Calculated properties

r²SCAN+rVV10 gives Au(111) a d-band centre of top-layer Au relative to the Fermi level of -3.71 eV.